DFT results

1. MnPt3Sb8 [R-3, rhombohedral]: DFT (r2SCAN) elastic constant C15 0.1 GPa
2. Sr2Ca2Pd15 [R-3m, rhombohedral]: DFT (r2SCAN) Bader volume averaged over Sr sites 18.2 Å³, Bader volume averaged over Ca sites 12.3 Å³, Bader volume averaged over Pd sites 18.9 Å³
3. NaFe(SO4)F [C2/c]: r2SCAN+U iron 3d occupation number per atom 6.2, normalized first moment of the occupied Fe 3d projected density of states about the VBM -3.15 eV, sulfur 3p occupation number per atom 1.2, normalized first moment of the occupied S 3p projected density of states about the VBM -7.94 eV, oxygen 2p occupation number per atom 5.0, normalized first moment of the occupied O 2p projected density of states about the VBM -4.65 eV
4. Fe2PtGe [P4/mmm, tetragonal]: DFT (r2SCAN) reflectivity (450 nm) 47 %, reflectivity (550 nm) 47 %, reflectivity (633 nm) 53 %, reflectivity (650 nm) 55 %
5. Sc3Hf3NbN8 [R-3m, rhombohedral]: DFT (r2SCAN) partial DOS of Sc 3d states at E_F per eV and Sc atom 0.25, partial DOS of Hf 5d states at E_F per eV and Hf atom 0.25, partial DOS of Nb 4d states at E_F per eV and Nb atom 0.28, partial DOS of N 2p states at E_F per eV and N atom 0.060
6. SrCaAgSi3 [Fmmm, orthorhombic]: DFT (r2SCAN) bare Drude plasma energy 1.81 eV, lowest principal unscreened plasma frequency 1.43 eV, lowest plasmon frequency 12.98 eV, solar absorptivity of the opaque material 59 %, fraction of daylight transmitted by a 10-nm-thick film 30 %, bandwidth of hyperbolic dispersion 0.00 eV
7. Rb3MgGe2Br9 [P-3m1, trigonal]: r2SCAN+rVV10 shifted to the HSE06 gap real part of the refractive index at 589 nm with the electric field perpendicular to c 2.32, RI at 589 nm (along c) 2.33
8. ScTi2Sb [Cmcm], 121Sb Mössbauer spectrum: DFT (r2SCAN) isomer shift at Sb nuclei (InSb standard) 2.08 mm/s, antimony nuclear quadrupole coupling e²Qq -1.67 mm/s, main component V_zz of the EFG tensor at Sb 3.80 ×10²¹ V/m², EFG asymmetry parameter η at the Sb site 0.03
9. La2YCoIn [P4/mmm]: DFT (r2SCAN) L* value 75, a* value 1, b* -3, chroma C* 3
10. BaLaMg17 [R3m, rhombohedral]: DFT (r2SCAN) NN Mg–Mg separation 3.00 Å, shortest La–Mg bond length 3.58 Å, shortest Ba–Mg bond length 3.72 Å
11. Zr4C2SbP [P-6m2, hexagonal]: DFT (r2SCAN) wavelength of the reflectance dip 420 nm, reflectivity at the dip 38 %
12. CaZr4O9 [C2/m, monoclinic]: DFT (r2SCAN) elastic constant C46 -12.6 GPa
13. ScMn3P2 [C2/m, monoclinic]: DFT (r2SCAN) net magnetization 0.0 Bohr magnetons per atom
14. CaCd3Cl8 [R-3m, rhombohedral]: r2SCAN + spin-orbit coupling spin-splitting energy ΔE (VB) 0.00 meV, valence-band spin-splitting constant 0.00 eV Å, energy separation of the spin-split conduction bands 0.00 meV, CB spin-splitting coefficient α 0.00 eV Å
15. Na3LiTh2Te6 [C2/m, monoclinic]: r2SCAN+rVV10 shifted to the HSE06 gap calculated optical absorption onset relative to E_g 0.42 eV, photon energy hν at the 10 per micron onset of direct absorption 2.83 eV, α_direct at λ = 589 nm 0.00 per μm, ideal solar cell efficiency η (thickness L = 0.5 μm, direct absorption) 9.4 %
16. BaAu11Zn [C2/m, monoclinic]: DFT (r2SCAN) density of states at the Fermi energy 0.29 per eV per atom